Computed values

Q: What does r2SCAN give for MoIr (space group Pmma, #51)?
A: The theoretical density is 16.16 g/cc, the avg. NN distance rNN is 2.720 Å, the cell length a is 13.40 Å, the unit cell dimension b is 2.762 Å, the c-axis lattice parameter is 4.801 Å and the avg. NN distance at the Mo site (12 neighbors) is 2.756 Å.

Q: What does rev-vdW-DF2 give for Sn3VS3Se5 (space group P3m1, #156)?
A: The theoretical density is 5.504 g/cc, the avg. NN distance rNN is 2.681 Å, the cell length a is 3.678 Å, the c-axis lattice parameter is 23.13 Å and the avg. NN distance at the Sn site (6 neighbors) is 2.753 Å.

Measurements on Zr2Si (C16, I4/mcm) find a density of 6 g/cm³.
Task: estimate the r2SCAN result for Zr2Si (space group Pnma, #62).
Answer: theoretical density 5.874 g/cc, avg. NN distance rNN 2.754 Å, cell length a 7.108 Å, unit cell dimension b 3.886 Å, c-axis lattice parameter 8.619 Å and minimum Zr–neighbor distance d_min 2.718 Å

Q: What does PBEsol give for Au4Ag2Sn3 (space group C2/m)?
A: The theoretical density is 12.76 g/cc, the avg. NN distance rNN is 2.781 Å, the cell length a is 9.141 Å, the unit cell dimension b is 3.433 Å, the c-axis lattice parameter is 11.53 Å and the angle between the a and c axes of the conventional cell is 101.9 degrees.

Q: What does r2SCAN give for VMoSi3C5 (space group P3m1, #156)?
A: The theoretical density is 4.385 g/cc, the avg. NN distance rNN is 1.904 Å, the cell length a is 3.097 Å, the c-axis lattice parameter is 13.28 Å and the avg. NN distance at the V site (4 neighbors) is 1.939 Å.

Q: What does r2SCAN give for MnGa2Al6 (space group P-62m)?
A: The theoretical density is 4.275 g/cc, the avg. NN distance rNN is 2.530 Å, the cell length a is 7.119 Å, the c-axis lattice parameter is 3.153 Å and the avg. NN distance at the Mn site (9 neighbors) is 2.480 Å.

Q: What does PBEsol give for BaMgAg5P2 (space group P4/mmm, #123)?
A: The theoretical density is 7.300 g/cc, the avg. NN distance rNN is 2.708 Å, the cell length a is 4.270 Å, the c-axis lattice parameter is 9.519 Å and the mean first-shell distance ⟨R⟩ for the Ag site is 2.818 Å.

Experimentally, unstrained Si3N4 (γ, Fd-3m) has a density of 3.93 g/cm³ (powder, X-ray density, X-ray diffraction).
Task: estimate the HSE06 result for γ-Si3N4 (space group Fd-3m, #227) (uniaxial strain ∥ [110]: -1.6%).
Answer: theoretical density 4.115 g/cc, avg. NN distance rNN 1.788 Å, shortest bond length from N to its first coordination sphere 1.755 Å, longest N bond length in the first coordination shell 1.878 Å and average Poisson strain 0.259 %

Q: What does r2SCAN give for WCuAl (space group Imma, #74)?
A: The theoretical density is 11.39 g/cc, the avg. NN distance rNN is 2.533 Å, the cell length a is 4.775 Å, the unit cell dimension b is 4.957 Å, the c-axis lattice parameter is 6.761 Å and the avg. NN distance at the W site (16 neighbors) is 2.868 Å.

Task: estimate the PBEsol result for TaMn2In (space group P4/mmm, #123) (ferromagnetic (100) planes stacked antiferromagnetically).
Answer: theoretical density 11.39 g/cc and avg. NN distance rNN 2.636 Å

Q: What does r2SCAN give for AuPd2Sn2 (space group Pmma, #51)?
A: The theoretical density is 11.25 g/cc, the avg. NN distance rNN is 2.761 Å, the cell length a is 5.702 Å, the unit cell dimension b is 4.344 Å, the c-axis lattice parameter is 7.714 Å and the mean first-shell distance ⟨R⟩ for the Pd site is 2.833 Å.

Q: What does r2SCAN give for Ni9GaGe2 (space group I4/mmm, #139) (I4/mmm chemical order, 56% hetero-pairs)?
A: The theoretical density is 9.304 g/cc, the avg. NN distance rNN is 2.497 Å, the cell length a is 5.001 Å and the c-axis lattice parameter is 21.22 Å.

Q: What does r2SCAN give for VW2 (space group P21/m, #11)?
A: The theoretical density is 15.35 g/cc, the avg. NN distance rNN is 2.625 Å, the cell length a is 2.725 Å, the unit cell dimension b is 4.400 Å, the c-axis lattice parameter is 7.554 Å and the angle between the a and c axes of the conventional cell is 90.14 degrees.

Q: What does r2SCAN give for V3Cr2 (space group R-3m, #166)?
A: The theoretical density is 6.895 g/cc, the avg. NN distance rNN is 2.464 Å, the cell length a is 4.044 Å, the c-axis lattice parameter is 13.10 Å and the avg. NN distance at the Cr site (8 neighbors) is 2.500 Å.

Task: estimate the PBEsol result for Cd4La3LuPd8 (space group R-3m).
Answer: theoretical density 9.555 g/cc, avg. NN distance rNN 2.790 Å, cell length a 9.230 Å, c-axis lattice parameter 13.37 Å and avg. NN distance at the Lu site (8 neighbors) 2.958 Å

Task: estimate the r2SCAN result for Ti7Co (space group Pm-3).
Answer: theoretical density 5.129 g/cc, avg. NN distance rNN 2.526 Å, cell length a 5.034 Å and mean first-shell distance ⟨R⟩ for the Ti site 2.914 Å